Crystal & Symmetry & Method & Result \\
\hline
Rb$_3$Mn$_2$NiF$_9$ (rubidium manganese nickel fluoride) & P6$_3$/mmc & r2SCAN meta-GGA & largest spin moment on one atom 4.580 μB \\
SiSn & P-6m2 & PET-OMat-S (machine-learned potential) & volume 28 Å³ per atom \\
ordered ZnTe$_{0.5}$Se$_{0.5}$ & P$\bar{4}$m2 & RPBE & volume 28 Å³ per atom \\
ordered HgSe$_{0.8}$Te$_{0.2}$ & I$\bar{4}$m2 & r2SCAN meta-GGA & volume 31 Å³ per atom \\